DFT results

B on Ga's site next to Mn on Ga's site in wurtzite GaN (P63mc) (charge +1, C1 symmetry, local vibrational mode: the 2nd highest of 10) was studied in r2SCAN (remark: may lie within the host's longitudinal optical band), where its ¹¹B→¹⁰B isotope shift of the harmonic frequency for the defect's B atom equals 14.6 cm-1.
Within r2SCAN, the Mg–B complex (Mg_{Ga}–B_{Ga}) in zinc blende gallium(III) arsenide (F4̄3m, no. 216) (charge -1, Cs symmetry, local vibrational mode: the 4th highest of 6) is found to have a change in harmonic vibrational wavenumber when magnesium-26 replaces magnesium-24 in the defect center of -9.6 cm-1.